Calculated properties

compound, space group, case, method, remark, result
η-Mn3N2, I4/mmm, "V substituting for Mn (5-fold site), 6.67% V", r2SCAN meta-GGA, not the ground state; doubtful, "length of lattice vector a 2.905 Å; c 12.16 Å; ⟨d_NN⟩ (dopant site, 5-fold coordination) 2.060 Å; atomic volume change ΔΩ/Ω_0 -0.950 %"
tetragonal Nb3Si2, "P4/mbm, No. 127", "iridium atom occupying a niobium lattice site (Ir_Nb) (6-fold site), 8.33% Ir", r2SCAN meta-GGA, -, "length of lattice vector a 6.771 Å; c 3.439 Å; ⟨d_NN⟩ (dopant site, 6-fold coordination) 2.529 Å; atomic volume change ΔΩ/Ω_0 -0.743 %"
YCaS2, -, "(110) slab, about 11 Å thick ({100} on the underlying cubic axes)", DFT (PBEsol), -, length of lattice vector a 5.517 Å; b 5.527 Å; mean nearest-neighbour (NN) spacing 2.696 Å; thickness d from the bottommost to the topmost atom 8.459 Å
rhombohedral Ni2FeGeO6, "R3, No. 146", -, r2SCAN meta-GGA, -, length of lattice vector a 4.942 Å; c 13.51 Å
trigonal V2WTaS8, "P3m1, No. 156", -, rev-vdW-DF2, -, length of lattice vector a 3.207 Å; c 24.20 Å
orthorhombic ordered Sn0.125Ge0.25Si0.625, "Pmm2, No. 25", "arsenic atom occupying a germanium lattice site (As_Ge) (site 2 of 2), 1 in 8", r2SCAN meta-GGA, -, "length of lattice vector a 3.976 Å; b 3.992 Å; c 11.26 Å; ⟨d_NN⟩ (dopant site, 4-fold coordination) 2.455 Å; atomic volume change ΔΩ/Ω_0 -0.207 %"
Ti3Fe8Al, R3m, -, DFT (PBEsol), doubtful, length of lattice vector a 4.683 Å; c 22.95 Å
trigonal Al3CoY3Si2, "P31m, No. 157", -, r2SCAN meta-GGA, -, length of lattice vector a 6.850 Å; c 4.156 Å